N on O's site near the interface of amorphous Al2O3 on amorphous InGa3Zn2O8, 5.2 Å into the amorphous Al2O3 from interface 1, at a site bonded to 4 Al / HSE06 (remark: one site in one model; a metastable level; includes a wider rearrangement of the stack; not converged with the cell's size; this method missed its lab check; includes rebonding) / ΔQ = (Σ mi ΔR_i²)^½ between charge states +4 and +3 12.9 amu^½ Å
V_Ga near the Al2O3/In0.5Ga0.5As(001) interface with As termination, in In0.5Ga0.5As, 8.4 Å off interface 2, lower face (001) of In0.5Ga0.5As terminated by As against Al2O3, bonded to 4 As / HSE06 (remark: one site in one model; one charge is only metastable; the defect moves or rebonds away from this site; not converged with the cell's size; this method missed its lab check; includes rebonding) / ΔQ = (Σ mi ΔR_i²)^½ between charge states +1 and -3 24.0 amu^½ Å
A-La2O3, nickel replacing lanthanum, spin magnetic moments of 6 and 5 μB in charge states +3 and +2, respectively / r2SCAN (remark: the same atoms are lower as another defect; the spin is unsure; one charge would lose its carrier to a band) / ΔQ in the one-dimensional configuration coordinate diagram (+3/+2) 5.15 amu^½ Å / largest atomic displacement between the +3 and +2 charge states 0.54 Å
diamond cubic Si in Fd-3m, C on Si's site next to Pt on Si's site, net spin 0 μB at charge 0 and 1 μB at charge -1 / DD-r2SCAN / ΔQ in the one-dimensional configuration coordinate diagram (0/-1) 1.36 amu^½ Å / largest atomic displacement between the 0 and -1 charge states 0.08 Å